Q: What does DFT (PBE) give for a neutral H interstitial in AlB2-type MgB2 (P6/mmm) (24-atom cell, B-rich) (remark: doubtful: it includes the strain energy of another functional's geometry)?
A: The formation energy is 0.92 eV.